At the a mean-field microkinetic model on r2SCAN+rVV10//rev-vdW-DF2 (worse than guessing on published processes) level, thermal atomic layer deposition of CoSi on the Co/Si-terminated CoSi(100) surface using Co(iPr-DAD)2 followed by Si3H8 (doses: 10 Pa for 2 s then 100 Pa for 10 s, with 5 s purges, iPr-dad: 1,4-diisopropyl-1,4-diazabutadiene) (remark: this model missed its lab check; growth from the precursor alone may be false; the model has no sink for the precursor's carbon, so any that stays limits growth; the slab's lower magnetic state isn't used; no growth of CoSi, with solid SiC favoured; that may be false, as this functional puts deposition too far uphill) shows a net Co growth per cycle (300 °C) of 0.00 atoms/nm², a net Si growth per cycle (300 °C) of 0.00 atoms/nm², a net Co growth per cycle (400 °C) of 0.00 atoms/nm² and a net Si growth per cycle (400 °C) of 0.00 atoms/nm².
According to a mean-field microkinetic model on RPBE//rev-vdW-DF2 (worse than guessing on published processes), thermal ALD of CoSi2 on Si-terminated CoSi2(111) from Co(Me-amd)2, then Si2Cl6, then H2 (doses: 10 Pa for 2 s then 100 Pa for 10 s then 100 Pa for 10 s, with 5 s purges, Me-amd: N,N'-dimethylacetamidinate) (remark: this model missed its lab check; growth from the precursor alone may be false; the precursor already loosens a ligand as it lands; the model has no sink for the precursor's carbon, so any that stays limits growth; no growth of CoSi2, with solid C favoured; that may be false, as this functional puts deposition too far uphill; not yet steady) has a net Co growth per cycle (100 °C) of 0.0092 atoms/nm², a net Si growth per cycle (100 °C) of 0.00 atoms/nm², a net Co growth per cycle (200 °C) of 0.11 atoms/nm² and a net Si growth per cycle (200 °C) of 0.00 atoms/nm².